First-principles data

According to harmonic transition-state theory on rev-vdW-DF2, the reaction Mo(N(CH3)2)* → Mo* + N(CH3)2* on Si-terminated tetragonal MoSi2(112) (remark: this method missed its lab check on barriers; the saddle has no imaginary mode on a rigid slab; the barrier may be too low, as DFT didn't follow the whole path) has a log10 of the forward rate constant in s⁻¹ (200 °C) of 2.4, a log10 of the forward rate constant in s⁻¹ (300 °C) of 4.2, a log10 of the forward rate constant in s⁻¹ (400 °C) of 5.5 and a log10 of the backward rate constant in s⁻¹ (300 °C, per site at unit coverages) of 5.9. According to PBE0-D3(BJ)//ωB97X-D3(BJ), the appearance of Cl⁺ from gaseous WCl5(SH) under electron impact (co-products: WCl4(SH) + 2 e⁻) (remark: not checked against measurements) has a thermochemical threshold energy at 0 K of 14.82 eV. According to LAK ΔSCF on r2SCAN geometries, a Ga atom (neighbours O at 1.92, 1.94, 1.98 and 2.02 Å; H at 1.58 Å; nearest metal Ga at 3.00 Å; 1.58 Å from the defect) at interstitial H (charge -1; as H on metal; nearest metals Ga at 1.6 Å, Ga at 2.5 Å, Ga at 2.6 Å, Ga at 2.8 Å and Ga at 3.7 Å) in Ga2O3 in the amorphous phase (remark: not checked against measurements; a learned potential made the glass; usually not the lowest form at this charge; includes a lasting rearrangement of the glass; without the cell's charged background, about 0.2 eV higher per unit of positive charge) has a core-level Ga 2p binding-energy shift (relative to its element's mean in the defect-free film) of -0.45 eV. At the HSE06 ΔSCF on r2SCAN+rVV10 geometries level, a Cl atom (bonded to Al; accepting 2 H bonds from O) of intact adsorbed AlMe2Cl on MgO(111) after surface hydroxylation, with 13.1 OH/nm² in bridging positions (coverage 1.09 × 10¹⁴ cm⁻²) (remark: not checked against measurements) shows a core-level Cl 2p3/2 binding-energy shift (relative to Cl bonded to Al in gaseous AlMe2Cl) of -3.60 eV. According to scalar-relativistic MP2, the isolated neutral As–Au diatomic system (lowest-energy electronic solution found, head-on encounter, energy as E_CM) (remark: not checked against measurements) has a distance of closest approach (at 1000 eV) of 0.685 Å and a distance of closest approach (at 3000 eV) of 0.505 Å. According to CCSD(T)//ωB97X-D3(BJ), the gas-phase ion-pair formation e⁻ + SnF(NH2) → SnF⁺ + NH2⁻ + e⁻ (remark: not checked against measurements) has a thermochemical threshold energy at 0 K of 9.88 eV. At the LAK on r2SCAN geometries level, an In atom (bonded to 4 O; to 5 O without the defect; 2.40 Å from the defect) at an O vacancy (charge +2; the missing O was bonded to 2 In and 1 Ga; nearest metals Ga at 2.0 Å, In at 2.4 Å, Zn at 2.8 Å, Ga at 2.8 Å and In at 2.8 Å) in a-InGaZnO4 (low density, 4.75 g/cc) (remark: such values missed their lab check, which had only other elements; a learned potential made the glass; includes a lasting rearrangement of the glass) shows a quadrupole coupling C_Q of ¹¹⁵In of -254 MHz. According to r2SCAN+rVV10//rev-vdW-DF2, the reaction SiFI3* → SiI3* + F* on Si-terminated PtSi(011) (axes b < a < c) (remark: the same calculation in rev-vdW-DF2 missed its lab check; a pose with a barely broken bond is lower; the path may rise further; only an estimate, as no saddle converged; further bonds break past the saddle) has an activation barrier from the adsorbed reactant of 0.15 eV. At the PBE0-D3(BJ)//ωB97X-D3(BJ) level, gaseous SiF4(NMe3) (name: tetrafluoro(trimethylamine)silicon) (remark: not checked against measurements; the ion is at best metastable; a dipole-bound anion wouldn't show in this basis) shows an adiabatic electron affinity (the anion is in loosely held pieces) of -0.65 eV. At the PBEsol on r2SCAN geometries level, vacancy-mediated migration of Co in TaSi2 (P6_222) (occupying the Si lattice site, associated with a missing Si atom) (remark: not checked against measurements) shows a solute-vacancy binding energy (positive if they attract) of -0.06 eV. At the LAK on r2SCAN geometries level, an In atom (neighbours O at 2.10, 2.17, 2.23 and 2.36 Å; H at 1.80 Å; nearest metal Ga at 3.17 Å; 1.8 Å from the defect) at an O vacancy holding one H (charge 0; as H on metal; the missing O was bonded to 1 In, 1 Ga and 1 Zn; nearest metals In at 1.9 Å, Zn at 2.1 Å, Ga at 2.3 Å, In at 3.3 Å and In at 3.4 Å) in amorphous In-Ga-Zn oxide (In:Ga:Zn = 2:3:1) (remark: not checked against measurements; a learned potential made the glass; it may ionize in a larger cell; the isotropic part lacks core polarization; this form is never the stable one in HSE06) shows an isotropic ¹¹⁵In hyperfine coupling of -390 MHz, a principal ¹¹⁵In hyperfine value (smallest in size) of -361 MHz, a principal ¹¹⁵In hyperfine value (middle in size) of -398 MHz and a principal ¹¹⁵In hyperfine value (largest in size) of -410 MHz. At the harmonic transition-state theory on RPBE//rev-vdW-DF2 level, the decomposition of surface-bound CH3N(CH)CHCN(CH2)CH3 to surface-bound CH3N(C)CHCN(CH2)CH3 and hydrogen adatom on Co(0001) shows a log10 of the forward rate constant in s⁻¹ (200 °C) of 7.6, a log10 of the forward rate constant in s⁻¹ (300 °C) of 8.5, a log10 of the forward rate constant in s⁻¹ (400 °C) of 9.2 and a log10 of the backward rate constant in s⁻¹ (300 °C, per site at unit coverages) of 2.2.